Task: estimate the DFT-PBEsol result for orthorhombic Co₆Cu₂AgAl₆ in Fmmm.
Answer: mean distance from Ag to its 14 nearest neighbours 2.798 Å

Task: estimate the DFT-r2SCAN result for orthorhombic Ti₄Cu₃Ag₃ in Amm2 (remark: not the ground state).
Answer: mean distance from Ag to its 14 nearest neighbours 2.935 Å